DFT results

Task: estimate the r²SCAN on r²SCAN+rVV10 geometries result for an Al atom (in C4H10AlO4; bonded to O and C, and to 3 O of the surface) of the adsorbed product of the step O-AlMe(OiPr)* + O3 → O-AlMe(OCMe2-OOOH)* (earlier: AlMe2(OiPr) monomer binds at O-H and loses Me as CH4) on (0001)-oriented α-Al2O3 with its surface hydroxylated to 15.3 bridging OH per nm² (coverage 0.73 per nm²) (remark: the product may have lower forms).
Answer: ground-state q_Bader(Al) 2.44 e, atoms-in-molecules (AIM) charge on Al with the core vacancy present and its charge counted 2.75 e and increase in the adsorbate's Bader electron population with the core hole (an overestimate of the charge transfer) 0.29